Simulation summary

* amorphous Al$_{2}$O$_{3}$ with 7.2 OH per 100 Å² of surface, reaction GeH4 → GeH3* + H*, at a gas pressure of 10 Pa, in a 1.11 nm² simulation cell: transition-state theory on ωB97M-V//r²SCAN+rVV10 (remark: r2SCAN+rVV10 missed its lab check on sticking probabilities; includes a surface proton's move; one patch of a glass that a learned potential made; the product can fall back, so it assumes a further step that takes 1 s; the slab has a lower form; with estimated vibrations) lg(r$_{net}$ / s⁻¹) per site, competing pathways excluded, T = 150 °C -20.3, lg(r$_{net}$ / s⁻¹) per site, competing pathways excluded, T = 250 °C -18.6, lg(r$_{net}$ / s⁻¹) per site, competing pathways excluded, T = 350 °C -17.5, lg(r$_{net}$ / s⁻¹) per site, competing pathways excluded, T = 450 °C -16.7